{"formula": "Ag6PbF12", "sg": "R-3", "xc": "r2SCAN", "N(EF) with SOC [per eV per atom]": 0.42}
{"formula": "orthorhombic Mn2PtN", "sg": "No. 59", "xc": "r2SCAN", "N(EF) with SOC [per eV per atom]": 0.31, "cohesion energy calculated with SO coupling [eV per atom]": 4.65}
{"formula": "rhombohedral Li3Pu3TaS8", "sg": "No. 166", "xc": "r2SCAN", "N(EF) with SOC [per eV per atom]": 0.35}
{"formula": "cubic Ti6AuIn", "sg": "No. 200", "xc": "r2SCAN", "N(EF) with SOC [per eV per atom]": 0.94}